First-principles data

compound; space group; system; experiment; method; remark; result
NbHfGe₂O₈; P-4m2; -; -; MACE-MPA-0 (machine-learned potential); -; volume 10.7 Å³ per atom
spinel AlFeNiO₄; Imma; -; -; PBE+U; -; largest spin moment on one atom 4.290 μB
spinel CdY₂S₄; Fd-3m; -1.5% biaxial strain in the (001) plane; -; DFT-LDA; -; "hole mass (harmonic mean over directions) 0.460 m_e; energy relative to the unstrained cell 2.525 meV/atom; mean in-plane stress, positive in tension -1.120 GPa"
NiAs-type chromium monoantimonide; P6₃/mmc; -; ordered moment = 2.7 μB (hexagonal, for Cr, neutron diffraction); WC; -; "density of states within about 0.2 eV of the Fermi level 0.574 states/eV per atom; mean Fermi velocity 4.576 10⁵ m/s; spin polarisation near the Fermi level 31.18 %; largest spin moment on one atom 2.826 μB"
CuLi₂AgS₂; P-6m2; at 12 GPa; -; MACE-MPA-0 (machine-learned potential); -; volume 13.6 Å³ per atom
PtW; P4/mmm; -3% uniaxial strain along [110]; -; PET-OMat-S (machine-learned potential); without LO-TO splitting; highest zone-center phonon 158 cm⁻¹
Fe₂PCl; -; nanosheet, +1% uniaxial strain along a shortest lattice vector, other dimensions held; -; GGA-PBEsol; doubtful: the cells may differ in a second way, such as a distortion that only some of them made, so their differences needn't come from the stated change; work function 5.40 eV
InGa2AlO6; R3; -; -; PBE+D4; doubtful: it includes the strain energy of another functional's geometry; formation energy -2.10 eV per atom